DFT results

Compound & Symmetry & Case & Method & Remark & Result \\
\hline
Fe$_{5}$LaAs$_{3}$ & Cmcm, no. 63 & - & r2SCAN + spin-orbit coupling & - & La orbital magnetic moment (spin quantization axis along a) -0.018 Bohr magnetons; La orbital moment for magnetization along the c axis -0.015 Bohr magnetons \\
GaAu$_{2}$Sc & P6$_{3}$/mmc, no. 194 & - & r²SCAN & - & EFG V$_{zz}$ (Au) -5.49 ×10²¹ V/m²; η of the EFG at Au 0.00 \\
Fd$\bar{3}$m Ge(100)/I$\bar{4}$2d MgGeP$_{2}$(001) interface & - & - & HSE & this method missed its lab check & E$_{c}$(Ge) - E$_{c}$(MgGeP$_{2}$) -0.12 eV \\
chalcopyrite CuBSe$_{2}$ & - & point defect $\mathrm{H_{i}}$ & DD-RSH-CAM & - & transition level ε(1+/1-) measured from the VBM 0.67 eV; transition level ε(1+/1-) measured down from the CBM 1.98 eV \\